Computed values

ZrTi<sub>3</sub>O<sub>8</sub> (P2), under 5 GPa by MACE-MPA-0 (machine-learned potential) → lowest zone-center optical phonon frequency (negative if imaginary) 101.6 cm⁻¹
Bi<sub>3</sub>InS<sub>3</sub>Se<sub>3</sub> (R3m) by PBE+D3(BJ) → lowest zone-center optical phonon frequency (negative if imaginary) 21.36 cm⁻¹
ZrN (P6<sub>3</sub>/mmc), -1% strain applied along the [0001] axis by GGA-PBEsol → lowest zone-center optical phonon frequency (negative if imaginary) 129.0 cm⁻¹
InAuPdSn (P3m1) by MACE-MPA-0 (machine-learned potential) → lowest zone-center optical phonon frequency (negative if imaginary) 72.60 cm⁻¹